Calculated properties

When Mo2WSnS8 [Amm2, No. 38] is calculated with r²SCAN+D3(BJ), the density of states N(E) averaged over approximately EF ± 0.4 eV is 0.361 states/eV per atom.
When K3AuSn4 [Pmmn] (at 1 GPa) is calculated with PET-OMat-S (machine-learned potential), the atomic volume is 35 Å^3/atom.